DFT results

When the Al_Hf–Vac_O complex in monoclinic HfO2 (P2_1/c, No. 14) (O site, CN = 3 (Hf), d_avg = 2.08 Å, M = 1 μB (q = +2), 0 μB (q = +1), metastable at q = +1) is calculated with HISS (remark: such values missed their lab check), the photon energy of vertical emission on electron capture at charge +2, if radiative is 3.69 eV.

We ran HSE06 on the C_Si–Vac_Si complex in 4H-SiC (P6_3mc, No. 186) (first defect on the hexagonal (h) and second on the cubic (k) Si site, net magnetic moment 3 μB when the charge is -1 and 2 μB when it is -2) (remark: the spin is unsure; such energies were too low in their lab check) and found that its photon energy of vertical emission on electron capture at charge -1, if radiative is 0.45 eV, its vertical defect-to-conduction-band transition energy, initial charge -2 is 1.07 eV, its Eem for hole capture at q = -2 (vertical, if radiative) is 2.07 eV and its vertical photoionization energy for hole emission from charge state -1 is 2.69 eV.

We ran HISS on N on O's site in α-Al2O3 (R-3c) (net spin 1 μB at charge +2 and 0 μB at charge +1) (remark: the spin is unsure; such values missed their lab check) and found that its photon energy of vertical emission on electron capture at charge +2, if radiative is 5.73 eV and its vertical photoionization energy for hole emission from charge state +2 is 3.71 eV.

When Ag_Si in α-quartz SiO2 (net magnetization 1 μB (q = -2), 0 μB (q = -3), metastable geometry for q = -3) is calculated with HSE06 (remark: an unsure charge correction; such energies were too low in their lab check), the photon energy of vertical emission on electron capture at charge -2, if radiative is 0.13 eV, the vertical defect-to-conduction-band transition energy, initial charge -3 is 3.36 eV, the Eem for hole capture at q = -3 (vertical, if radiative) is 4.46 eV and the vertical photoionization energy for hole emission from charge state -2 is 7.69 eV.